DFT results

Crystal, Symmetry, Functional, E_f [eV atom⁻¹]
SnNi₄Sb, P4mm, OFR2, -0.15
GaCuSb, I4mm, RPA@r²SCAN, 0.20